DFT results

LAK on r2SCAN geometries run on low-density a-InGaZnO4 model with ρ = 5.53 g·cm⁻³, Ga atom (bonded to 4 O; 3.89 Å from the defect) at an O vacancy holding one H (charge -1; as H on metal; the missing O was bonded to 1 In, 1 Ga and 1 Zn; nearest metals Zn at 1.8 Å, In at 2.4 Å, Ga at 2.8 Å, In at 2.9 Å and Zn at 3.0 Å) (remark: such values missed their lab check; a learned potential made the glass; metals trap two of the electrons, and in HSE06 such forms are almost never as stable as charge +1; includes a lasting rearrangement of the glass) finished: gallium-71 quadrupolar coupling C_Q = -15.9 MHz
r2SCAN-D4//ωB97X-D3(BJ) run on gas-phase oxidative addition Ir(EtCp) + HI → IrH(EtCp)I (remark: the same calculation in ωB97M-V missed its lab check on activation energies; strong spin-orbit coupling is left out) finished: activation enthalpy at 298 K relative to the separated reactants on the triplet surface = -104.5 kJ/mol